First-principles data

crystal & symmetry & system & functional & remark & result & expt. \\
\hline
Mn$_{2}$SSe & R-3m & (0001) in-plane biaxial strain of +1.5% & DFT-PBEsol & - & lowest Γ-point phonon frequency excluding acoustic modes (imaginary reported as negative) 89.92 cm⁻¹ & - \\
L1₀-ordered AuAg & - & (100)-plane biaxial strain: +1%, cell clamped out of plane & DFT-PBE & without LO-TO splitting & highest phonon wavenumber at q = 0 (without LO–TO splitting) 137 cm⁻¹ & - \\
MnFeNi$_{6}$ & P4/mmm & (100) in-plane biaxial strain of +1.5% & PW91 & - & magnetic moment per atom 1.24 μ_B/atom & - \\
In$_{3}$AlP$_{3}$As & Aem2 & +1% strain along the [010] axis, no transverse cell relaxation & PBE+D3 & - & computed bandgap 0.91 eV & - \\
MoReSSe$_{3}$ & P3m1 & - & DFT (LDA) & - & E$_{form}$ -0.50 eV atom⁻¹ & - \\
half-Heusler MnPdSb & F-43m & no spin & DFT-PBE & doubtful & electronic density of states near the Fermi level (within about 0.4 eV) 2.481 states/eV per atom & - \\
CdHgS$_{2}$ & P3m1 & - & SevenNet-l3i5 (machine-learned potential) & without LO-TO splitting & highest phonon wavenumber at q = 0 (without LO–TO splitting) 271 cm⁻¹ & - \\
InGa$_{3}$O$_{6}$ & Cm & (010)-plane biaxial strain: -3%, cell clamped out of plane & B3LYP & - & computed bandgap 4.08 eV & (In0.25Ga0.75)2O3 (alloy): band gap 4.55 eV (film) \\
potarite (PdHg) & - & (001) in-plane biaxial strain of +3% & DFT-PBE & - & a 3.176 Å; lattice parameter c 3.624 Å; mass per unit volume 13.94 g/cm3; average nearest-neighbor distance 2.886 Å; minimum first-shell distance around Pd 2.886 Å; distance from Pd to its farthest first-shell neighbor 3.176 Å & PdHg (potarite, P4/mmm): density 14.88 g/cm³ (measured on natural mineral); unstrained PdHg (AuCu type, P4/mmm): a = 3.026, c = 3.702 Å \\
Pd$_{3}$Cu & Cmmm & - & DFT-PBEsol & - & distance from Cu to its farthest first-shell neighbor 2.706 Å & - \\
PbTi$_{2}$HfO$_{6}$ & P4/mmm & - & DFT-PBEsol & - & mass per unit volume 8.471 g/cm3; average nearest-neighbor distance 2.070 Å; a 3.733 Å; lattice parameter c 8.123 Å; average of the 12 shortest interatomic distances from the Pb site 3.009 Å & - \\
TaNbMo$_{3}$Mn & R3m & - & DFT-PBE & - & E$_{form}$ 0.03 eV atom⁻¹ & - \\
theta-alumina & - & (001) in-plane biaxial strain of +1.6% & HSE06@PBE & - & computed bandgap 6.26 eV & unstrained Al2O3 (θ, C2/m): band gap 7.4 eV \\
Ta3SiC4 & P-43m & +1.5% shear strain between [001] and [110] & DFT-PBEsol & - & electronic density of states near the Fermi level (within about 0.2 eV) 0.545 states/eV per atom; total energy per atom referenced to zero strain 0.765 meV/atom; shearing stress 1.255 GPa & - \\
TaMoSe$_{3}$Te & - & 2D slab, biaxially strained in plane by -1% & DFT-r2SCAN & - & electronic density of states near the Fermi level (within about 0.2 eV) 0.501 states/eV per atom; total energy per atom referenced to zero strain 3.024 meV/atom; mean in-plane 2D stress (positive = tensile) -1.319 N/m & - \\
TiSiC$_{2}$ & P3m1 & - & DFT-PBE & - & mass per unit volume 3.506 g/cm3; average nearest-neighbor distance 1.942 Å; a 3.212 Å; lattice parameter c 10.60 Å; average of the 4 shortest interatomic distances from the Ti site 2.018 Å & - \\